Simulation summary

With r2SCAN+U, we obtain for CH3CeO7S (P43) a bulk modulus B_0 of 35 GPa.
Calculations on ordered BaMg1.5Zn0.5 (R-3m) with r2SCAN meta-GGA yield a bulk modulus B_0 of 24 GPa.
Calculations on Ni4Y2GeSi3 (P-4m2) with r2SCAN meta-GGA yield a bulk modulus B_0 of 146 GPa.
Calculations on Tl5Te2Br (I4/mcm) with r2SCAN+rVV10 yield a bulk modulus B_0 of 26 GPa.